Computed values

dissociative electron capture by gaseous Ru(OAc)₃ to form the Ru(OAc)₂⁻ anion and neutral OAc | ωB97M-V//ωB97X-D3(BJ) (remark: not checked against measurements) | thermochemical threshold at 0 K: 2.22 eV
dissociative electron attachment to gas-phase GeH(CF₃) forming CF₃⁻ and GeH | PBE0-D3(BJ)//ωB97X-D3(BJ) (remark: not checked against measurements) | thermochemical threshold at 0 K: 1.06 eV
WI₂⁺ + I + 2e⁻ channel in electron ionization of gaseous WI₃ | r2SCAN-D4//ωB97X-D3(BJ) (remark: not checked against measurements) | thermochemical threshold at 0 K: 10.70 eV
gas-phase ion-pair formation e⁻ + Ge(OH)(Me-amd) → Ge(Me-amd)⁺ + OH⁻ + e⁻, Me-amd: N,N'-dimethylacetamidinato | ωB97M-V//ωB97X-D3(BJ) (remark: not checked against measurements) | thermochemical threshold at 0 K: 8.06 eV
PbH₃ + H⁺ + 2e⁻ channel in the electron ionization of gas-phase PbH₄ | r2SCAN-D4//ωB97X-D3(BJ) (remark: not checked against measurements) | thermochemical threshold at 0 K: 16.34 eV
gas-phase DI process e⁻ + SiH₂(OH) → 2e⁻ + SiH₂⁺ + OH | PBE0-D3(BJ)//ωB97X-D3(BJ) (remark: not checked against measurements) | thermochemical threshold at 0 K: 13.25 eV
gas-phase dissociative ionization e⁻ + ZnCl(dmae) → ZnCl⁺ + dmae + 2 e⁻, dmae: 2-dimethylaminoethoxo | PBE0-D3(BJ)//ωB97X-D3(BJ) (remark: not checked against measurements) | thermochemical threshold at 0 K: 12.94 eV
the gas-phase dissociative electron attachment e⁻ + B(CF3)Cl2 → BCl2⁻ + CF3 | ωB97M-V//ωB97X-D3(BJ) (remark: not checked against measurements) | thermochemical threshold at 0 K: 2.98 eV